We ran r2SCAN+rVV10 on wurtzite ZnO with Ca on 25% of the cation sites (stress-free, one quasi-random Zn36Ca12O48 cell) and found that its unit-cell volume per cation site is 25.58 Å^3, its ratio of lattice constants c/a is 1.543 and its ⟨u⟩ is 0.3942.